* CuHfS3Tl (space group Cmcm), temperature: 900, carriers: electrons, doping: 19: r2SCAN n-type power factor anisotropy at 900 K (AMSET, best-axis peak over worst-axis value at the same doping) 76.1, ZT at optimal n-type doping (T = 900 K, assumed κ_L) 0.79, deformation potential constant E_1 for electrons 1.5 eV, high-frequency dielectric constant used as input to AMSET 8.7, DC dielectric constant specified in the AMSET settings 34.9, effective POP energy 23 meV